{"formula": "K₂Fe₂Sn₂O₇", "sg": "P1̄, triclinic", "xc": "PBE+U", "cell parameter a [Å]": 5.816, "length of lattice vector b [Å]": 5.865, "c-axis lattice parameter [Å]": 8.647}
{"formula": "Li3Ag3Sn2", "sg": "Pmm2", "xc": "DFT (PBE)", "cell parameter a [Å]": 4.777, "length of lattice vector b [Å]": 6.137, "c-axis lattice parameter [Å]": 5.023, "ρ_calc [g/cc]": 6.562, "average nearest-neighbor distance [Å]": 2.884, "shortest center-to-vertex distance in the Li coordination polyhedron [Å]": 2.853}
{"formula": "TiSiN2O", "sg": "Cc", "case": "+1.2% biaxial strain in the (001) plane", "xc": "DFT (PBEsol)", "cell parameter a [Å]": 9.657, "length of lattice vector b [Å]": 5.876, "c-axis lattice parameter [Å]": 5.032, "ρ_calc [g/cc]": 2.790, "average nearest-neighbor distance [Å]": 1.716, "shortest center-to-vertex distance in the Si coordination polyhedron [Å]": 1.642}
{"formula": "TmNiGa₄", "sg": "Cmcm, orthorhombic", "xc": "DFT (PBE)", "cell parameter a [Å]": 4.083, "length of lattice vector b [Å]": 15.14, "c-axis lattice parameter [Å]": 6.591}
{"formula": "Cu5CoSbO6", "sg": "Cc", "xc": "PBE+U", "cell parameter a [Å]": 5.453, "length of lattice vector b [Å]": 9.450, "c-axis lattice parameter [Å]": 11.67, "conventional unit cell angle β [°]": 90.10}
{"formula": "CdHgBr4", "case": "sheet", "xc": "DFT (PBEsol)", "cell parameter a [Å]": 3.999, "length of lattice vector b [Å]": 6.936, "average nearest-neighbor distance [Å]": 2.780, "thickness t measured between outermost atomic centres [Å]": 3.148}
{"formula": "Mo2SSe2Te", "sg": "P3m1", "case": "P3m1 order with 23% unlike pairs", "xc": "rev-vdW-DF2", "cell parameter a [Å]": 3.328, "c-axis lattice parameter [Å]": 13.13, "ρ_calc [g/cc]": 6.716, "average nearest-neighbor distance [Å]": 2.535}
{"formula": "19H-carborundum", "case": "(0001) plane strained biaxially by +2.4%", "expt.": "unstrained SiC (4H, P63mc): density = 3.2 g/cm³; unstrained SiC (α, 19-layer, P3m1): a = 3.073, c = 47.75 Å", "xc": "DFT (PBE)", "cell parameter a [Å]": 3.169, "c-axis lattice parameter [Å]": 47.89, "ρ_calc [g/cc]": 3.038, "average nearest-neighbor distance [Å]": 1.905, "shortest center-to-vertex distance in the Si coordination polyhedron [Å]": 1.902, "largest Si–ligand distance in the first coordination shell [Å]": 1.932}